Calculated properties

Calculations on hexagonal TaNb₅C₆ (P6̄, hexagonal) with PBEsol yield a formation enthalpy of -0.1 eV/atom.